## HfO2 (C2/m, #12), (1 0 0) surface plane, 7.7 Å film
GGA-PBEsol results
surface energy: 1.14 J/m2

## CoPt2Cu (R3m, #160), (11-20) surface plane, 5.3 Å film
GGA-PBEsol results
surface energy: 2.26 J/m2